Calculated properties

- Pt2Ni (I4/mmm), (100) surface, 5.4 Å film: r2SCAN+SOC specific surface energy 2.0 J m⁻²
- RhMo4V5 (110) (P4/mmm, No. 123), 8.6 Å thick layer: hybrid DFT (HSE06) (remark: doubtful: it includes the strain energy of another functional's geometry) specific surface energy 2.9 J m⁻²
- CoRuSc2 (110) (Fm-3m, No. 225), 8.8 Å thick layer: AM05 (remark: doubtful: it includes the strain energy of another functional's geometry) specific surface energy 2.2 J m⁻²
- PdNiSb (F-43m), (110) surface, 6.2 Å film: DFT (r2SCAN) specific surface energy 1.2 J m⁻²
- Al5Cu4Rh (110) (P4/m, No. 83), 18.6 Å thick layer: HISS (remark: doubtful: it includes the strain energy of another functional's geometry) specific surface energy 1.6 J m⁻²
- Ta5Mo (Cmmm), (010) surface, 6.9 Å film: DFT (LDA) (remark: doubtful: it includes the strain energy of another functional's geometry) specific surface energy 2.8 J m⁻²
- InScS2 (11-20) (P63/mmc, No. 194), 7.3 Å thick layer: DFT (r2SCAN) specific surface energy 0.6 J m⁻²
- MgIrZn2 (I4/mmm), (100) surface, 3.8 Å film: MACE-MPA-0 (machine-learned potential) specific surface energy 1.0 J m⁻²
- BiNi2LaSb (100) (P4/nmm, No. 129), 4.5 Å thick layer: DFT (r2SCAN) specific surface energy 0.7 J m⁻²
- InZnPtBa (11-20) (R3m, No. 160), 9.0 Å thick layer: MACE-MPA-0 (machine-learned potential) specific surface energy 0.6 J m⁻²
- CdTiTeO6 (P312), (11-20) surface, 5.2 Å film: HSEsol (remark: doubtful: it includes the strain energy of another functional's geometry) specific surface energy 1.2 J m⁻²
- VTi2Si2Ge (010) (Cmmm, No. 65), 4.3 Å thick layer: DFT (PBEsol) specific surface energy 1.3 J m⁻²
- Zr2N2O (001) (C2/m, No. 12), 12.2 Å thick layer: r2SCAN+D3(BJ)-ATM specific surface energy 1.1 J m⁻²
- BiSn2Zn (11-20) (R3m, No. 160), 6.5 Å thick layer: PET-MAD-S 1.6 (machine-learned potential) specific surface energy 0.3 J m⁻²
- InTiHf3 (001) (Cmcm, No. 63), 4.4 Å thick layer: GAM (remark: doubtful: it includes the strain energy of another functional's geometry) specific surface energy 1.9 J m⁻²
- CaLa2ZrO6 (P21/c), (010) surface, 9.0 Å film: DFT (PBEsol) specific surface energy 1.0 J m⁻²
- InNa4Br5 (100) (I4/m, No. 87), 19.2 Å thick layer: hybrid DFT (HSE06) specific surface energy 0.1 J m⁻²
- GaSc3O (10-10) (P63/mmc, No. 194), 10.5 Å thick layer: HSEsol (remark: doubtful: it includes the strain energy of another functional's geometry) specific surface energy 1.4 J m⁻²
- double perovskite YSr2SbO6 (010), 8.8 Å thick layer: DFT (PBEsol) specific surface energy 1.3 J m⁻²
- SnAgY (10-10) (P63mc, No. 186), 4.0 Å thick layer: DFT (r2SCAN) specific surface energy 1.2 J m⁻²
- CsAgTeCl6 (P312), (11-20) surface, 3.5 Å film: DFT (PBEsol) specific surface energy 0.2 J m⁻²
- ZrTi5 (P-62m), (10-10) surface, 13.3 Å film: DFT (r2SCAN) specific surface energy 2.1 J m⁻²
- Ti4FeZn (P4/mmm), (110) surface, 4.2 Å film: SevenNet-l3i5 (machine-learned potential) specific surface energy 1.4 J m⁻²
- Ga3FeSc4 (110) (P4/mmm, No. 123), 9.1 Å thick layer: MACE-MPA-0 (machine-learned potential) specific surface energy 1.3 J m⁻²
- Ga2AuPt (110) (Pmc21, No. 26), 9.3 Å thick layer: DFT (r2SCAN) specific surface energy 1.0 J m⁻²
- SnCaBa (010) (Pnma, No. 62), 10.5 Å thick layer: hybrid DFT (HSE06) specific surface energy 0.6 J m⁻²
- CoAu2CuSn4 (P3m1), (11-20) surface, 4.1 Å film: r2SCAN+rVV10 (remark: doubtful: it includes the strain energy of another functional's geometry) specific surface energy 1.0 J m⁻²
- SnPbSSe (010) (P21/m, No. 11), 6.3 Å thick layer: DFT (r2SCAN) specific surface energy 0.4 J m⁻²
- Si2CGe (100) (Fmm2, No. 42), 3.5 Å thick layer: hybrid DFT (HSE06) (remark: doubtful: it includes the strain energy of another functional's geometry) specific surface energy 1.2 J m⁻²
- NbAuAl (P-6m2), (11-20) surface, 10.9 Å film: SevenNet-l3i5 (machine-learned potential) specific surface energy 1.2 J m⁻²
- CrCu2Na2Te4 (010) (C2/m, No. 12), 5.9 Å thick layer: DFT (LDA) (remark: doubtful: it includes the strain energy of another functional's geometry) specific surface energy 0.6 J m⁻²
- MoRh4 (I4/m), (110) surface, 4.3 Å film: hybrid DFT (HSE06) (remark: doubtful: it includes the strain energy of another functional's geometry) specific surface energy 2.7 J m⁻²